Computed values

Formula & Symmetry & Case & Method & Work function φ [eV] \\
\hline
La4AlSi3 & Pmm2 & (001) surface, ending in La over Si, Si, La and La & r2SCAN & 2.19 \\
YTiRuSi2 & I-4m2 & (101) surface, ending in Ti over Si & r2SCAN & 3.20 \\
orthorhombic Sc$_{7}$GeS$_{5}$ & Cmcm & (001) facet, Sc-terminated, with S beneath & r2SCAN & 3.26 \\
cubic Ti$_{3}$VN$_{4}$ & Pm$\bar{3}$m & (100) facet, Ti$_{2}$N$_{2}$-terminated, with TiVN$_{2}$ beneath & r2SCAN & 2.82 \\
tetragonal USbTe & P4/nmm & (001) facet, Te-terminated, with U beneath & r2SCAN+rVV10 & 4.78 \\
epsilon-Cu$_{3}$Sn & Pmmn & (010) facet, terminated by a half layer of CuSn, with 2 Cu beneath & r2SCAN & 4.43 \\
tetragonal Sc$_{2}$AuGa$_{2}$ & P4/mbm & (110) facet, terminated by a half layer of Au, with Sc beneath & r2SCAN & 4.00 \\
triclinic EuMo$_{6}$S$_{8}$ & - & (1$\bar{1}$0) facet, terminated by a half layer of S, with S beneath & r2SCAN & 5.23 \\
Ti3P-type Ta$_{3}$Ge & - & (001) facet, terminated by Ge (out of TaGe), with Ta (out of TaGe) and Ta beneath & r2SCAN & 4.41 \\
monoclinic LuRu$_{3}$O$_{9}$ & P2$_{1}$/m & (001) facet, terminated by 2 O, with 2 O and Ru$_{2}$O beneath & r2SCAN & 6.82 \\
Pd5GaP & P4/mmm & (001) surface, ending in 2 Pd over P & r2SCAN & 5.04 \\
hexagonal NbS (niobium monosulfide) & P$\bar{6}$m2 & (0001) facet, Nb-terminated, with S beneath & r2SCAN & 4.42 \\